Computed values

compound	symmetry	system	method	ΔE relative to the P1̄ ordered structure (36% unlike pairs) [meV/atom]
P₂Ru₂SSe	P1̄	P1̄ ordered phase, 64% dissimilar pairs	r²SCAN	2.625